Relaxed structures from a DFT study of these cases:
- a 2-atom Re cluster on β-Si3N4(10-10) with 4.5 NH2 and 4.5 NH per nm²
- a single Re adatom on β-Si3N4(10-10) with 4.5 NH2 and 4.5 NH per nm²
- a 3-atom Re cluster on β-Si3N4(10-10) with 4.5 NH2 and 4.5 NH per nm²
- a 4-atom Re cluster on β-Si3N4(10-10) with 4.5 NH2 and 4.5 NH per nm²
- a 5-atom Re cluster on β-Si3N4(10-10) with 4.5 NH2 and 4.5 NH per nm²
- a 6-atom Re cluster on β-Si3N4(10-10) with 4.5 NH2 and 4.5 NH per nm²

They can include metastable forms and reference structures, such as a clean host or a free molecule. Learned potentials proposed many of the starting structures, and made any amorphous part.

A slab (H30N54Re5Si36, net moment 1 μB), relaxed in r2SCAN+rVV10 with the first 48 atoms held:
125
Lattice="11.5584 0 0 -1.5723 11.451 0 0 0 27.6" pbc="T T F"
H 10.956 0.417 2
H 8.768 2.326 2
H 6.58 4.234 2
H 4.391 6.142 2
H 2.203 8.051 2
H 0.014 9.96 2
H 4.838 0.961 3.159
H 2.649 2.87 3.159
H 0.461 4.778 3.159
H 9.831 6.686 3.159
H 7.642 8.595 3.159
H 5.454 10.504 3.159
Si 10.872 0.317 3.477
Si 8.683 2.225 3.477
Si 6.495 4.134 3.477
Si 4.306 6.042 3.477
Si 2.118 7.951 3.477
Si -0.071 9.859 3.477
N 5.232 0.477 3.956
N 9.247 0.663 3.975
N 3.044 2.386 3.956
N 7.058 2.571 3.975
N 0.855 4.294 3.956
N 4.87 4.48 3.975
N 10.225 6.203 3.956
N 2.681 6.388 3.975
N 8.037 8.111 3.956
N 0.493 8.297 3.975
N 5.848 10.02 3.956
N 9.863 10.205 3.975
N 0.355 1.511 4.179
N 9.725 3.42 4.179
N 7.536 5.328 4.179
N 5.348 7.237 4.179
N 3.159 9.145 4.179
N 0.971 11.054 4.179
Si 1.998 1.186 4.629
Si -0.19 3.095 4.629
Si 9.18 5.004 4.629
Si 6.991 6.912 4.629
Si 4.803 8.82 4.629
Si 2.614 10.729 4.629
Si 6.138 1.516 4.997
Si 3.95 3.425 4.997
Si 1.761 5.333 4.997
Si -0.427 7.242 4.997
Si 8.943 9.15 4.997
Si 6.754 11.059 4.997
N 7.243 0.589 5.941
N 5.065 2.508 5.93
N 2.881 4.413 5.932
N 0.682 6.314 5.947
N 10.061 8.236 5.957
N 7.873 10.142 5.953
N 2.125 1.302 6.365
N -0.088 3.191 6.358
N 9.283 5.088 6.357
N 7.095 6.993 6.361
N 4.916 8.91 6.358
N 2.735 10.829 6.361
Si 3.221 0.348 7.301
Si 1.018 2.252 7.297
Si 10.398 4.172 7.321
Si 8.224 6.08 7.315
Si 6.038 7.995 7.316
Si 3.849 9.895 7.315
Si 5.225 2.671 7.637
Si 3.028 4.58 7.642
Si 7.38 0.732 7.663
Si 0.812 6.449 7.675
Si 10.19 8.37 7.693
Si 8.004 10.281 7.686
N 9.001 0.405 8.139
N 6.83 2.315 8.113
N 4.673 4.25 8.073
N 2.462 6.125 8.116
N 0.271 8.016 8.168
N 9.64 9.948 8.2
N 4.139 1.46 8.315
N 1.99 3.32 8.304
N -0.197 5.209 8.291
N 9.145 7.15 8.288
N 6.941 9.078 8.289
N 0.755 10.766 8.349
N 4.72 11.008 8.296
N 0.115 1.237 8.35
N 9.509 3.156 8.403
N 7.334 5.053 8.401
N 5.136 6.979 8.407
N 2.956 8.875 8.388
Si 5.706 5.412 8.846
H 4.703 0.884 8.947
Si 10.053 1.571 8.881
Si 7.878 3.466 8.879
Si 3.484 7.302 8.875
Si 1.315 9.21 8.868
Si -0.85 11.159 8.882
H 1.364 3.768 8.985
H 4.911 10.695 9.239
H -0.305 5.137 9.301
H 9.202 6.928 9.273
H 7.063 8.808 9.255
Re 3.06 2.431 10.044
N 3.245 7.104 10.543
N 10 1.257 10.557
N 7.711 3.217 10.553
N 5.634 5.293 10.63
N 1.083 9.156 10.569
N -0.896 11.085 10.651
H 2.942 6.203 10.94
H -0.53 10.169 10.938
H 9.085 1.297 10.984
H 6.871 2.824 10.977
H 6.543 4.998 10.986
H 5.382 6.199 11.021
H 1.276 8.257 10.993
H 9.696 11.232 10.955
H 10.682 1.793 11.114
H 1.574 9.884 11.089
H 8.421 3.469 11.226
H 3.528 7.768 11.246
Re 4.094 3.874 11.515
Re 1.917 1.224 11.587
Re 1.545 3.463 11.97
Re 3.312 2.651 13.274

A slab (H30N54Re5Si36, net moment 1 μB), relaxed in r2SCAN+rVV10 with the first 48 atoms held:
125
Lattice="11.5584 0 0 -1.5723 11.451 0 0 0 27.6" pbc="T T F"
H 10.956 0.417 2
H 8.768 2.326 2
H 6.58 4.234 2
H 4.391 6.142 2
H 2.203 8.051 2
H 0.014 9.96 2
H 4.838 0.961 3.159
H 2.649 2.87 3.159
H 0.461 4.778 3.159
H 9.831 6.686 3.159
H 7.642 8.595 3.159
H 5.454 10.504 3.159
Si 10.872 0.317 3.477
Si 8.683 2.225 3.477
Si 6.495 4.134 3.477
Si 4.306 6.042 3.477
Si 2.118 7.951 3.477
Si -0.071 9.859 3.477
N 5.232 0.477 3.956
N 9.247 0.663 3.975
N 3.044 2.386 3.956
N 7.058 2.571 3.975
N 0.855 4.294 3.956
N 4.87 4.48 3.975
N 10.225 6.203 3.956
N 2.681 6.388 3.975
N 8.037 8.111 3.956
N 0.493 8.297 3.975
N 5.848 10.02 3.956
N 9.863 10.205 3.975
N 0.355 1.511 4.179
N 9.725 3.42 4.179
N 7.536 5.328 4.179
N 5.348 7.237 4.179
N 3.159 9.145 4.179
N 0.971 11.054 4.179
Si 1.998 1.186 4.629
Si -0.19 3.095 4.629
Si 9.18 5.004 4.629
Si 6.991 6.912 4.629
Si 4.803 8.82 4.629
Si 2.614 10.729 4.629
Si 6.138 1.516 4.997
Si 3.95 3.425 4.997
Si 1.761 5.333 4.997
Si -0.427 7.242 4.997
Si 8.943 9.15 4.997
Si 6.754 11.059 4.997
N 5.055 2.489 5.946
N 2.886 4.422 5.93
N 0.685 6.318 5.944
N 10.054 8.227 5.946
N 7.254 0.6 5.955
N 7.868 10.145 5.95
N -0.095 3.178 6.349
N 9.281 5.086 6.348
N 2.144 1.299 6.364
N 7.104 7 6.358
N 4.915 8.908 6.362
N 2.738 10.844 6.37
Si 3.23 0.363 7.334
Si 1.02 2.241 7.274
Si 10.401 4.177 7.305
Si 8.225 6.077 7.309
Si 6.039 7.987 7.313
Si 3.843 9.895 7.314
Si 3.018 4.572 7.65
Si 7.37 0.726 7.685
Si 5.194 2.65 7.662
Si 0.794 6.443 7.675
Si 10.176 8.344 7.675
Si 7.993 10.263 7.68
N 4.66 4.234 8.057
N 2.453 6.136 8.119
N 0.256 8.017 8.148
N 9.627 9.917 8.146
N 8.998 0.383 8.188
N 6.806 2.298 8.164
N 0.112 1.187 8.291
N 9.491 3.133 8.346
N 1.925 3.353 8.267
N -0.225 5.218 8.279
N 9.134 7.139 8.3
N 6.932 9.068 8.3
N 4.716 10.994 8.308
N 4.084 1.49 8.397
N 7.333 5.047 8.374
N 5.15 6.954 8.393
N 2.943 8.864 8.379
N 0.763 10.766 8.374
Si 10.074 1.585 8.817
H 1.231 3.857 8.842
Si 3.518 7.299 8.832
Si 7.876 3.476 8.865
Si 5.701 5.367 8.852
Si 1.299 9.193 8.863
Si -0.879 11.1 8.853
H 4.604 0.941 9.082
H 9.379 6.776 9.216
H 7.195 8.689 9.2
H 4.961 10.632 9.221
H -0.275 5.124 9.317
Re 2.776 2.67 10.212
N 5.534 5.137 10.528
N -1.135 10.932 10.541
N 10.138 1.549 10.587
N 7.865 3.204 10.563
N 3.384 7.102 10.591
N 1.194 8.976 10.56
H 10.308 0.598 10.921
H 4.944 4.379 10.895
H 0.607 8.239 10.938
H -1.24 9.984 10.878
H 9.265 1.942 10.955
H 6.963 3.098 11.007
Re 2.558 5.092 11.049
H 2.74 7.813 10.959
H 1.069 0.006 11.148
H 8.452 3.834 11.107
H 4.287 7.151 11.053
Re 0.404 2.628 11.171
H 6.246 5.421 11.184
H 1.293 9.756 11.193
Re 0.433 4.802 11.786
Re 2.49 3.056 12.38

A slab (H30N54Re5Si36, net moment 1 μB), relaxed in r2SCAN+rVV10 with the first 48 atoms held:
125
Lattice="11.5584 0 0 -1.5723 11.451 0 0 0 27.6" pbc="T T F"
H 10.956 0.417 2
H 8.768 2.326 2
H 6.58 4.234 2
H 4.391 6.142 2
H 2.203 8.051 2
H 0.014 9.96 2
H 4.838 0.961 3.159
H 2.649 2.87 3.159
H 0.461 4.778 3.159
H 9.831 6.686 3.159
H 7.642 8.595 3.159
H 5.454 10.504 3.159
Si 10.872 0.317 3.477
Si 8.683 2.225 3.477
Si 6.495 4.134 3.477
Si 4.306 6.042 3.477
Si 2.118 7.951 3.477
Si -0.071 9.859 3.477
N 5.232 0.477 3.956
N 9.247 0.663 3.975
N 3.044 2.386 3.956
N 7.058 2.571 3.975
N 0.855 4.294 3.956
N 4.87 4.48 3.975
N 10.225 6.203 3.956
N 2.681 6.388 3.975
N 8.037 8.111 3.956
N 0.493 8.297 3.975
N 5.848 10.02 3.956
N 9.863 10.205 3.975
N 0.355 1.511 4.179
N 9.725 3.42 4.179
N 7.536 5.328 4.179
N 5.348 7.237 4.179
N 3.159 9.145 4.179
N 0.971 11.054 4.179
Si 1.998 1.186 4.629
Si -0.19 3.095 4.629
Si 9.18 5.004 4.629
Si 6.991 6.912 4.629
Si 4.803 8.82 4.629
Si 2.614 10.729 4.629
Si 6.138 1.516 4.997
Si 3.95 3.425 4.997
Si 1.761 5.333 4.997
Si -0.427 7.242 4.997
Si 8.943 9.15 4.997
Si 6.754 11.059 4.997
N 7.252 0.599 5.948
N 5.058 2.504 5.945
N 2.864 4.401 5.938
N 0.693 6.337 5.927
N 10.074 8.249 5.931
N 7.863 10.142 5.944
N 2.12 1.274 6.359
N -0.07 3.178 6.37
N 9.3 5.092 6.366
N 7.114 6.984 6.374
N 4.933 8.893 6.36
N 2.741 10.807 6.359
Si 3.248 0.355 7.3
Si 1.054 2.255 7.318
Si 10.4 4.164 7.308
Si 6.034 7.961 7.331
Si 3.861 9.876 7.308
Si 8.253 6.093 7.368
Si 0.848 6.448 7.629
Si 7.367 0.727 7.677
Si 5.186 2.639 7.673
Si 3.011 4.541 7.658
Si 10.117 8.343 7.652
Si 7.967 10.264 7.67
N 6.817 2.302 8.146
N 4.633 4.213 8.14
N 2.463 6.119 8.077
N 9.609 9.939 8.111
N 9.004 0.394 8.162
N 0.218 7.984 8.192
N 4.139 1.425 8.302
N 1.941 3.35 8.302
N -0.207 5.248 8.313
N 9.212 7.101 8.346
N 6.956 9.038 8.312
N 0.757 10.752 8.338
N 4.759 10.955 8.304
N 0.168 1.215 8.405
N 9.527 3.133 8.389
N 7.327 5.034 8.394
N 5.133 6.95 8.426
N 2.955 8.83 8.354
Si 1.344 9.198 8.821
Si -0.872 11.069 8.802
Si 10.081 1.556 8.861
Si 7.886 3.464 8.869
Si 5.7 5.369 8.883
Si 3.486 7.248 8.911
H 0.342 4.681 8.96
H 4.471 1.006 9.16
H 2.214 2.99 9.207
H 7.307 8.618 9.166
H 5.102 10.526 9.154
Re 10.545 6.814 9.983
N 1.253 9.084 10.523
N 10.073 1.304 10.578
N 7.816 3.147 10.566
N 5.609 5.082 10.578
N 3.189 6.921 10.57
N -0.996 10.774 10.575
H 9.47 5.704 10.795
H 6.876 3.296 10.922
H 9.649 11.163 10.856
H 9.157 1.498 10.975
H 4.685 5.266 10.96
H 1.856 9.716 11.041
H 10.744 1.892 11.066
H 8.426 3.755 11.105
H 6.296 5.578 11.135
H -0.303 11.345 11.061
H 3.832 7.399 11.202
Re 1.243 6.97 11.306
Re -0.611 8.669 11.344
Re -0.477 5.416 11.882
H 9.782 8.333 12.774
Re -0.293 7.255 13.248
H 1.18 7.486 14.056

A slab (H30N54Re5Si36, net moment 1 μB), relaxed in rev-vdW-DF2 with the first 48 atoms held:
125
Lattice="11.5584 0 0 -1.5723 11.451 0 0 0 27.6" pbc="T T F"
H 10.956 0.417 2
H 8.768 2.326 2
H 6.58 4.234 2
H 4.391 6.142 2
H 2.203 8.051 2
H 0.014 9.96 2
H 4.838 0.961 3.159
H 2.649 2.87 3.159
H 0.461 4.778 3.159
H 9.831 6.686 3.159
H 7.642 8.595 3.159
H 5.454 10.504 3.159
Si 10.872 0.317 3.477
Si 8.683 2.225 3.477
Si 6.495 4.134 3.477
Si 4.306 6.042 3.477
Si 2.118 7.951 3.477
Si -0.071 9.859 3.477
N 5.232 0.477 3.956
N 9.247 0.663 3.975
N 3.044 2.386 3.956
N 7.058 2.571 3.975
N 0.855 4.294 3.956
N 4.87 4.48 3.975
N 10.225 6.203 3.956
N 2.681 6.388 3.975
N 8.037 8.111 3.956
N 0.493 8.297 3.975
N 5.848 10.02 3.956
N 9.863 10.205 3.975
N 0.355 1.511 4.179
N 9.725 3.42 4.179
N 7.536 5.328 4.179
N 5.348 7.237 4.179
N 3.159 9.145 4.179
N 0.971 11.054 4.179
Si 1.998 1.186 4.629
Si -0.19 3.095 4.629
Si 9.18 5.004 4.629
Si 6.991 6.912 4.629
Si 4.803 8.82 4.629
Si 2.614 10.729 4.629
Si 6.138 1.516 4.997
Si 3.95 3.425 4.997
Si 1.761 5.333 4.997
Si -0.427 7.242 4.997
Si 8.943 9.15 4.997
Si 6.754 11.059 4.997
N 7.251 0.58 5.947
N 5.072 2.514 5.942
N 2.893 4.423 5.961
N 0.678 6.318 5.952
N 10.061 8.249 5.971
N 7.886 10.147 5.966
N 2.091 1.274 6.36
N -0.108 3.187 6.366
N 9.285 5.091 6.374
N 7.106 7.01 6.373
N 4.913 8.93 6.372
N 2.72 10.813 6.363
Si 3.257 0.394 7.312
Si 1.059 2.312 7.318
Si 8.245 6.109 7.337
Si 6.057 8.031 7.327
Si 3.857 9.927 7.342
Si 10.417 4.194 7.351
Si 7.391 0.73 7.67
Si 5.209 2.67 7.667
Si 3.034 4.564 7.707
Si 0.815 6.457 7.681
Si 10.201 8.4 7.711
Si 8.04 10.306 7.701
N 6.863 2.323 8.087
N 2.468 6.163 8.122
N 9.038 0.428 8.151
N 4.724 4.284 8.174
N 0.282 8.047 8.163
N 4.175 1.462 8.277
N 1.987 3.36 8.287
N -0.222 5.259 8.334
N 9.156 7.184 8.324
N 6.996 9.09 8.299
N 9.683 9.996 8.265
N 4.778 10.988 8.327
N 0.142 1.303 8.413
N 5.152 7.03 8.437
N 0.805 10.812 8.412
N 9.518 3.196 8.497
N 7.363 5.089 8.456
N 2.969 8.915 8.477
Si 10.062 1.603 8.9
Si 7.848 3.496 8.864
Si 3.506 7.312 8.856
Si 1.312 9.228 8.888
Si -0.799 11.229 8.903
Si 5.744 5.48 8.966
H 3.921 1.512 9.306
H 1.901 3.269 9.332
H -0.018 4.94 9.292
H 9.364 6.831 9.258
H 6.961 8.936 9.304
H 4.411 11.15 9.266
N 9.785 1.384 10.6
N 7.307 3.178 10.564
N 3.33 6.946 10.615
N 1.038 9.013 10.593
N 5.844 5.867 10.713
N -0.595 11.432 10.686
H 7.723 2.269 10.824
H 6.159 6.839 10.86
H 2.356 7.129 10.886
H 0.512 8.213 10.939
H 9.432 0.509 10.98
Re 4.961 2.796 11.028
H -0.247 10.554 11.097
H 0.108 0.262 11.152
H 3.913 7.56 11.2
Re 2.472 1.655 11.279
H 10.276 1.957 11.29
H 7.696 3.818 11.268
H 6.354 5.246 11.338
H 1.624 9.44 11.31
Re 3.689 4.836 11.376
Re 1.659 3.809 11.686
Re 3.779 2.649 12.904

A slab (H30N54Re5Si36, net moment 1 μB), relaxed in PBEsol with the first 48 atoms held:
125
Lattice="11.5584 0 0 -1.5723 11.451 0 0 0 27.6" pbc="T T F"
H 10.956 0.417 2
H 8.768 2.326 2
H 6.58 4.234 2
H 4.391 6.142 2
H 2.203 8.051 2
H 0.014 9.96 2
H 4.838 0.961 3.159
H 2.649 2.87 3.159
H 0.461 4.778 3.159
H 9.831 6.686 3.159
H 7.642 8.595 3.159
H 5.454 10.504 3.159
Si 10.872 0.317 3.477
Si 8.683 2.225 3.477
Si 6.495 4.134 3.477
Si 4.306 6.042 3.477
Si 2.118 7.951 3.477
Si -0.071 9.859 3.477
N 5.232 0.477 3.956
N 9.247 0.663 3.975
N 3.044 2.386 3.956
N 7.058 2.571 3.975
N 0.855 4.294 3.956
N 4.87 4.48 3.975
N 10.225 6.203 3.956
N 2.681 6.388 3.975
N 8.037 8.111 3.956
N 0.493 8.297 3.975
N 5.848 10.02 3.956
N 9.863 10.205 3.975
N 0.355 1.511 4.179
N 9.725 3.42 4.179
N 7.536 5.328 4.179
N 5.348 7.237 4.179
N 3.159 9.145 4.179
N 0.971 11.054 4.179
Si 1.998 1.186 4.629
Si -0.19 3.095 4.629
Si 9.18 5.004 4.629
Si 6.991 6.912 4.629
Si 4.803 8.82 4.629
Si 2.614 10.729 4.629
Si 6.138 1.516 4.997
Si 3.95 3.425 4.997
Si 1.761 5.333 4.997
Si -0.427 7.242 4.997
Si 8.943 9.15 4.997
Si 6.754 11.059 4.997
N 7.247 0.594 5.948
N 5.068 2.509 5.936
N 2.882 4.415 5.941
N 0.684 6.317 5.955
N 10.064 8.242 5.965
N 7.878 10.148 5.96
N 2.131 1.306 6.369
N -0.089 3.19 6.362
N 9.285 5.088 6.363
N 7.099 6.994 6.367
N 4.923 8.912 6.366
N 2.744 10.832 6.367
Si 3.229 0.355 7.309
Si 1.024 2.26 7.304
Si 10.406 4.179 7.334
Si 8.234 6.089 7.327
Si 6.048 8.003 7.33
Si 3.858 9.901 7.328
Si 5.234 2.68 7.646
Si 7.389 0.741 7.673
Si 3.034 4.588 7.658
Si 0.818 6.455 7.688
Si 10.198 8.382 7.707
Si 8.015 10.291 7.7
N 6.843 2.327 8.121
N 4.689 4.265 8.068
N 2.471 6.138 8.129
N 9.01 0.416 8.157
N 0.279 8.026 8.184
N 9.652 9.963 8.221
N 4.162 1.453 8.34
N 2.001 3.319 8.322
N -0.19 5.213 8.314
N 9.145 7.164 8.311
N 6.942 9.092 8.315
N 4.717 11.024 8.325
N 0.12 1.246 8.364
N 9.518 3.166 8.431
N 7.349 5.066 8.432
N 5.15 6.992 8.439
N 2.969 8.883 8.415
N 0.767 10.771 8.361
H 4.794 0.831 8.883
Si 10.063 1.58 8.911
Si 7.886 3.473 8.909
Si 5.714 5.418 8.87
Si 3.492 7.307 8.909
Si 1.324 9.218 8.895
Si -0.831 11.177 8.912
H 1.379 3.763 9.04
H 7.155 8.746 9.25
H 4.989 10.645 9.234
H -0.229 5.079 9.336
H 9.283 6.873 9.279
Re 3.072 2.407 10.008
N 10.035 1.266 10.596
N 7.703 3.203 10.587
N 3.24 7.089 10.581
N 1.081 9.178 10.603
N 5.632 5.283 10.662
N -0.877 11.107 10.688
H 9.119 1.365 11.037
H 6.832 2.831 10.999
H 6.558 4.99 11.015
H 2.918 6.167 10.957
H 5.354 6.197 11.049
H 1.31 8.277 11.031
H -0.502 10.173 10.965
H 9.696 11.275 10.98
H 10.763 1.806 11.121
H 1.568 9.938 11.106
H 8.399 3.486 11.275
H 3.518 7.752 11.302
Re 4.113 3.869 11.468
Re 1.93 1.238 11.571
Re 1.547 3.491 11.916
Re 3.285 2.755 13.253

A slab (H30N54Re5Si36, net moment 1 μB), relaxed in rev-vdW-DF2 with the first 48 atoms held:
125
Lattice="11.5584 0 0 -1.5723 11.451 0 0 0 27.6" pbc="T T F"
H 10.956 0.417 2
H 8.768 2.326 2
H 6.58 4.234 2
H 4.391 6.142 2
H 2.203 8.051 2
H 0.014 9.96 2
H 4.838 0.961 3.159
H 2.649 2.87 3.159
H 0.461 4.778 3.159
H 9.831 6.686 3.159
H 7.642 8.595 3.159
H 5.454 10.504 3.159
Si 10.872 0.317 3.477
Si 8.683 2.225 3.477
Si 6.495 4.134 3.477
Si 4.306 6.042 3.477
Si 2.118 7.951 3.477
Si -0.071 9.859 3.477
N 5.232 0.477 3.956
N 9.247 0.663 3.975
N 3.044 2.386 3.956
N 7.058 2.571 3.975
N 0.855 4.294 3.956
N 4.87 4.48 3.975
N 10.225 6.203 3.956
N 2.681 6.388 3.975
N 8.037 8.111 3.956
N 0.493 8.297 3.975
N 5.848 10.02 3.956
N 9.863 10.205 3.975
N 0.355 1.511 4.179
N 9.725 3.42 4.179
N 7.536 5.328 4.179
N 5.348 7.237 4.179
N 3.159 9.145 4.179
N 0.971 11.054 4.179
Si 1.998 1.186 4.629
Si -0.19 3.095 4.629
Si 9.18 5.004 4.629
Si 6.991 6.912 4.629
Si 4.803 8.82 4.629
Si 2.614 10.729 4.629
Si 6.138 1.516 4.997
Si 3.95 3.425 4.997
Si 1.761 5.333 4.997
Si -0.427 7.242 4.997
Si 8.943 9.15 4.997
Si 6.754 11.059 4.997
N 5.065 2.507 5.942
N 2.883 4.414 5.945
N 7.245 0.592 5.952
N 0.684 6.315 5.958
N 10.063 8.239 5.968
N 7.876 10.144 5.964
N 2.126 1.303 6.375
N -0.09 3.189 6.367
N 9.282 5.088 6.366
N 7.096 6.995 6.37
N 4.916 8.911 6.368
N 2.736 10.83 6.371
Si 3.227 0.355 7.322
Si 1.024 2.26 7.316
Si 10.404 4.18 7.341
Si 8.232 6.09 7.334
Si 6.044 8.004 7.336
Si 3.855 9.902 7.336
Si 7.39 0.744 7.681
Si 5.235 2.684 7.654
Si 3.04 4.593 7.663
Si 0.822 6.461 7.692
Si 10.201 8.385 7.712
Si 8.017 10.294 7.705
N 6.845 2.332 8.133
N 4.693 4.27 8.089
N 2.476 6.143 8.136
N 9.016 0.423 8.156
N 0.285 8.033 8.185
N 9.657 9.968 8.222
N 1.996 3.331 8.335
N -0.187 5.217 8.318
N 9.153 7.162 8.314
N 6.948 9.091 8.315
N 4.724 11.022 8.324
N 0.127 1.254 8.395
N 4.146 1.472 8.352
N 9.522 3.172 8.447
N 7.352 5.072 8.447
N 2.972 8.892 8.438
N 0.772 10.78 8.396
N 5.151 7 8.455
Si 10.062 1.583 8.928
Si 7.888 3.479 8.926
Si 5.719 5.428 8.893
Si 3.494 7.313 8.925
Si 1.325 9.22 8.918
Si -0.835 11.175 8.936
H 4.723 0.883 8.976
H 1.358 3.79 9.016
H -0.297 5.143 9.338
H 9.208 6.938 9.308
H 7.059 8.825 9.292
H 4.913 10.705 9.277
Re 3.048 2.425 10.072
N 9.994 1.251 10.611
N 7.702 3.208 10.605
N 3.246 7.083 10.598
N 1.069 9.142 10.624
N 5.643 5.304 10.691
N -0.894 11.093 10.715
H 9.064 1.293 11.028
H 6.849 2.811 11.02
H 6.564 5.018 11.049
H 2.892 6.184 10.98
H 1.236 8.223 11.04
H -0.53 10.163 10.998
H 9.685 11.242 11.012
H 5.376 6.218 11.079
H 10.674 1.8 11.178
H 1.568 9.862 11.165
H 8.401 3.482 11.294
H 3.503 7.753 11.319
Re 1.915 1.243 11.644
Re 4.106 3.876 11.553
Re 1.507 3.497 12.005
Re 3.269 2.77 13.348

A slab (H30N54Re6Si36, net moment 2 μB), relaxed in r2SCAN+rVV10 with the first 48 atoms held:
126
Lattice="11.5584 0 0 -1.5723 11.451 0 0 0 27.6" pbc="T T F"
H 10.956 0.417 2
H 8.768 2.326 2
H 6.58 4.234 2
H 4.391 6.142 2
H 2.203 8.051 2
H 0.014 9.96 2
H 4.838 0.961 3.159
H 2.649 2.87 3.159
H 0.461 4.778 3.159
H 9.831 6.686 3.159
H 7.642 8.595 3.159
H 5.454 10.504 3.159
Si 10.872 0.317 3.477
Si 8.683 2.225 3.477
Si 6.495 4.134 3.477
Si 4.306 6.042 3.477
Si 2.118 7.951 3.477
Si -0.071 9.859 3.477
N 5.232 0.477 3.956
N 9.247 0.663 3.975
N 3.044 2.386 3.956
N 7.058 2.571 3.975
N 0.855 4.294 3.956
N 4.87 4.48 3.975
N 10.225 6.203 3.956
N 2.681 6.388 3.975
N 8.037 8.111 3.956
N 0.493 8.297 3.975
N 5.848 10.02 3.956
N 9.863 10.205 3.975
N 0.355 1.511 4.179
N 9.725 3.42 4.179
N 7.536 5.328 4.179
N 5.348 7.237 4.179
N 3.159 9.145 4.179
N 0.971 11.054 4.179
Si 1.998 1.186 4.629
Si -0.19 3.095 4.629
Si 9.18 5.004 4.629
Si 6.991 6.912 4.629
Si 4.803 8.82 4.629
Si 2.614 10.729 4.629
Si 6.138 1.516 4.997
Si 3.95 3.425 4.997
Si 1.761 5.333 4.997
Si -0.427 7.242 4.997
Si 8.943 9.15 4.997
Si 6.754 11.059 4.997
N 5.087 2.53 5.945
N 0.682 6.317 5.947
N 7.254 0.596 5.952
N 2.883 4.417 5.95
N 10.058 8.235 5.951
N 7.876 10.136 5.952
N 2.084 1.261 6.348
N 2.707 10.803 6.347
N -0.085 3.182 6.35
N 9.288 5.1 6.364
N 7.104 7.014 6.364
N 4.908 8.928 6.355
Si 3.229 0.36 7.287
Si 1.05 2.278 7.303
Si 10.429 4.186 7.306
Si 8.243 6.115 7.315
Si 6.038 8.021 7.306
Si 3.848 9.925 7.316
Si 7.372 0.724 7.683
Si 5.193 2.632 7.677
Si 2.986 4.537 7.68
Si 0.809 6.449 7.673
Si 10.201 8.382 7.676
Si 8.004 10.275 7.679
N 9.017 0.398 8.143
N 0.278 8.034 8.132
N 4.157 1.421 8.213
N 6.848 2.324 8.164
N 4.636 4.217 8.19
N 2.449 6.121 8.152
N 9.652 9.962 8.177
N 1.952 3.335 8.276
N -0.229 5.244 8.306
N 9.161 7.173 8.283
N 6.96 9.069 8.291
N 4.762 10.978 8.3
N 0.144 1.259 8.385
N 9.524 3.143 8.362
N 7.336 5.085 8.42
N 5.117 6.988 8.361
N 2.946 8.896 8.39
N 0.766 10.793 8.384
Si 10.071 1.566 8.833
Si 7.903 3.503 8.812
Si 5.692 5.433 8.819
Si 3.477 7.324 8.836
Si 1.307 9.221 8.849
Si -0.845 11.164 8.845
H 4.055 1.349 9.24
H 0.037 4.86 9.207
H 6.644 9.179 9.244
H 1.941 3.164 9.291
H 9.218 6.962 9.268
H 4.482 11.081 9.278
N 9.915 1.364 10.538
N 1.01 9.07 10.546
N 7.985 3.447 10.633
N 5.489 5.314 10.577
N 3.374 7.137 10.553
N -0.923 11.061 10.636
H 8.795 2.826 10.821
H 4.827 6.069 10.851
H 2.76 6.431 10.946
H 1.043 8.133 10.923
H -0.582 10.111 10.86
H 9.658 11.162 10.913
H 9.158 0.844 10.97
H 8.27 4.366 10.98
Re 4.244 3.451 11.111
H 6.326 5.436 11.134
H 3.44 7.951 11.147
H 1.525 9.711 11.149
H 10.6 1.74 11.187
Re 4.086 1.126 11.501
Re 6.422 2.582 11.818
Re 2.069 3.11 11.923
Re 1.862 0.831 11.991
Re 6.203 0.466 12.321
